Calculated properties

formula & space group & system & method & remark & result \\
\hline
monoclinic HfO2 & P21/c & sulfur substituting for oxygen complexed with tantalum substituting for hafnium, charge -1, spin 1, on the O site with 3 Hf at a mean 2.08 Å, about C1 symmetry, nucleus: Hf with 7 O at 2.06 to 2.25 Å, 3.32 Å from the atom with the most spin & PBEsol on HSE06 geometries & - & spin density integrated over the atom's Voronoi cell 0.029 electrons \\
HfSiO4 & I41/amd & P on Si's site next to Y on Hf's site, charge +1, spin 1/2, about Cs symmetry, nucleus: P with 4 O at 1.53 to 1.54 Å, part of the defect, 5.28 Å from the atom with the most spin & r²SCAN on HSE06 geometries & - & spin density integrated over the atom's Voronoi cell 0.000 electrons \\
cassiterite (O2Sn) & - & vanadium substituting for tin, charge 0, spin 1/2, about D2h symmetry, nucleus: Sn with 6 O at 2.05 to 2.10 Å, 3.69 Å from the atom with the most spin, mean of 4 alike & DD-PBE0 on HSE06 geometries & - & spin density integrated over the atom's Voronoi cell 0.000 electrons \\
wurtzite GaN & - & iron substituting for gallium complexed with tin substituting for gallium, charge +1, spin 5/2, about Cs symmetry, nucleus: Ga with 4 N at 1.92 to 1.97 Å, 3.23 Å from the atom with the most spin, mean of 2 alike & DFT-HSE06 & - & spin density integrated over the atom's Voronoi cell 0.010 electrons; Ns↑ − Ns↓ in the atom's PAW sphere 0.002 electrons; p-projected spin magnetization within the atom's PAW sphere 0.005 electrons; d-orbital spin population in the atom's PAW sphere 0.003 electrons \\
C & Fd-3m & Zn on C's site, charge 0, spin 1, about C2v symmetry, nucleus: C with 3 C at 1.49 to 1.50 Å and 1 Zn at 1.84 Å, with the most spin, mean of 2 alike & r²SCAN on HSE06 geometries & - & spin density integrated over the atom's Voronoi cell 0.392 electrons \\
ordered Hf0.5Zr0.5O2 & Pc & chromium substituting for hafnium, polar orthorhombic phase, Hf and Zr in alternate (001) planes, charge +1, spin 1/2, about C1 symmetry, nucleus: Cr with 6 O at 1.61 to 2.13 Å, part of the defect and with the most spin & PBEsol on HSE06 geometries & may be spin-contaminated & spin density integrated over the atom's Voronoi cell 1.018 electrons \\
diamond cubic Si & Fd-3m & B on Si's site next to interstitial Ni, charge 0, spin 1/2, about Cs symmetry, nucleus: Si with 4 Si at 2.35 to 2.38 Å, 4.4 Å from the atom with the most spin, mean of 2 alike & PBEsol on HSE06 geometries & another electronic state than HSE06's & spin density integrated over the atom's Voronoi cell 0.004 electrons \\
alpha-quartz O2Si & - & sulfur substituting for oxygen complexed with an oxygen interstitial, charge -1, spin 1/2, about C1 symmetry, nucleus: Si with 4 O at 1.64 to 1.77 Å and 1 S at 2.09 Å, 2.09 Å from the atom with the most spin & DD-PBE0 on HSE06 geometries & this charge is never the stable one & spin density integrated over the atom's Voronoi cell -0.006 electrons \\